Calculated properties

1. Ti4N4Cl3Br (Fmm2), sheet, 1 layer: PBE+D3(BJ) (remark: doubtful) electron affinity 5.91 eV
2. GaAlAsSb (R3m), (11-20) surface, 8.4 Å film: PBEsol+D3(BJ) electron affinity 4.14 eV
3. ZnSe, film, in (110) orientation,, thickness ≈ 10 Å, S substituted for the outermost Se: PBE+D3 electron affinity 3.78 eV
4. Ga4AlAs4Sb(100) (Imm2), 8.3 Å thick film: DFT-PBEsol electron affinity 3.89 eV
5. α-cristobalite SiO2(001), 5.3 Å thick film: DFT-PBE electron affinity 4.73 eV; vs expt.: SiO2 (amorphous): electron affinity = 0.9 eV (298 K)
6. ScSb3SeTe5 (Cm), two-dimensional crystal, 2 monolayers: DFT (LDA) (remark: doubtful) electron affinity 4.12 eV
7. zinc-blende CdSe(110), 12.9 Å thick film: TPSS electron affinity 4.34 eV; vs expt.: CdSe (P63mc): electron affinity = 4.95 eV (approximate value)
8. HfO2 (P42/nmc), (100) surface, 7.1 Å film: DFT-PBEsol electron affinity 2.11 eV; vs expt.: HfO2 (phase not stated): electron affinity = 2.5 eV
9. rutile GeO2(001), 8.7 Å thick film: PBE0@PBE electron affinity 5.69 eV
10. CdHgTe2 (P3m1), (11-20) surface, 4.6 Å film: PBEsol+D3(BJ) electron affinity 3.13 eV
11. Al6As5P(010) (Cm), 18.1 Å thick film: DFT-r2SCAN electron affinity 4.32 eV
12. hexagonal Na3Sb(0001), 14.2 Å thick film: revPBE electron affinity 2.04 eV; vs expt.: Na3Sb (P63/mmc): electron affinity = 2.1 eV